Sc₈Ag₄Ga₃Sn (Pm3̄m) by PBEsol -> volume per atom 19.3 Å3/atom